DFT results

We ran r2SCAN on Sc2RuZn4 (100) [P4/nmm] (16.7 Å thin film) and found that its density of states within about 0.2 eV of the Fermi level is 0.244 states/eV per atom.
We ran HSE06 on Sb5Se5S2 (100) [C2/m] (19.7 Å thin film) and found that its density of states within about 0.2 eV of the Fermi level is 0.267 states/eV per atom.
When Ti3Ru3Ni2Al2 (010) [Amm2] (4.1 Å thin film) is calculated with HSE06, the density of states within about 0.2 eV of the Fermi level is 0.491 states/eV per atom.
When Hf3Fe2Cu (110) [P4/mmm] (4.4 Å thin film) is calculated with HSE06 (remark: doubtful), the density of states within about 0.2 eV of the Fermi level is 0.529 states/eV per atom.
We ran HISS+SOC on a (11-20) slab of SrPtAs (film thickness ~11 Å, plane indexed on the ordered lattice, Ba replacing the outermost Sr atoms) and found that its density of states within about 0.2 eV of the Fermi level is 0.292 states/eV per atom.
We ran r2SCAN+SOC on Ti3TaRu2 (110) [P4/mmm] (6.5 Å thin film) and found that its density of states within about 0.2 eV of the Fermi level is 0.740 states/eV per atom.
When a (11-20) slab of dihafnium sulfide (Hf2S) [P63/mmc] (8.4 Å thin film) is calculated with PBEsol, the density of states within about 0.2 eV of the Fermi level is 0.725 states/eV per atom.
We ran r2SCAN on Nb2Ti3C5 [C2/m] and found that its density of states within about 0.2 eV of the Fermi level is 0.270 states/eV per atom.
When ScZrPtPd (110) [F-43m] (7.0 Å thin film) is calculated with MS1, the density of states within about 0.2 eV of the Fermi level is 0.572 states/eV per atom.
When Y3Ge2Si2 (001) [C2/m] (20.0 Å thin film) is calculated with HSE06, the density of states within about 0.2 eV of the Fermi level is 0.351 states/eV per atom.
We ran HSE06 on the (100) surface of Ag2CuSnSe4 [I-42m] (14.2 Å film) and found that its density of states within about 0.2 eV of the Fermi level is 0.376 states/eV per atom.
When SrY4Se5 (100) [C2/m] (11.8 Å thin film) is calculated with PBEsol, the density of states within about 0.2 eV of the Fermi level is 0.442 states/eV per atom.
We ran r2SCAN on Co4Pt5Cu (110) [P4/mmm] (7.6 Å thin film) and found that its density of states within about 0.2 eV of the Fermi level is 0.828 states/eV per atom, its spin polarisation near the Fermi level is -49.55 % and its largest spin moment on one atom is 2.270 μB.
When a (311) slab of nickel disilicide (NiSi2) (film thickness ~15 Å) is calculated with BEEF-vdW, the density of states within about 0.2 eV of the Fermi level is 0.211 states/eV per atom.
When Zr2TiZn3 (101) [P4/mmm] (9.2 Å thin film) is calculated with PBEsol, the density of states within about 0.2 eV of the Fermi level is 1.070 states/eV per atom.
When the (110) surface of MgScIrNi [F-43m] (8.8 Å film) is calculated with r2SCAN, the density of states within about 0.2 eV of the Fermi level is 0.416 states/eV per atom.